| compound | symmetry | functional | static dielectric constant | lab value |
|---|---|---|---|---|
| CsSeCN | No. 99 | r2SCAN+rVV10 | 5.5 | - |
| NaCu2NbS4 | P-42m | r2SCAN+rVV10 | 6.2 | - |
| Te<sub>6</sub>O<sub>11</sub>Cl<sub>2</sub> | No. 4 | r2SCAN+D4 | 17.6 | - |
| TeO<sub>2</sub> | No. 154 | r²SCAN | 15.6 | TeO2 (P41212): static permittivity 23.4 (single crystal, 298 K) |